First-principles data

Q: What does RPBE//r2SCAN+rVV10 give for the reaction Hf* + 4 F* + HNMe2(g) → Hf vacancy + HfF3(NMe2)(g) + HF(g) at a top Hf atom (originally bonded to 6 F; already out on the surface, 6.3 Å from its lattice site) on F-covered monoclinic HfO$_{2}$($\bar{1}$11), 18.3 F atoms/nm² (for a reconstructed variant of the surface, lateral cell area 1.31 nm²) (remark: r2SCAN+rVV10 missed its lab check on which materials etch; the surface has many rebuilt forms, and lower ones may exist; the surface is metastable, as it has a lower form)?
A: The energy of the overall reaction per atom removed is 2.08 eV.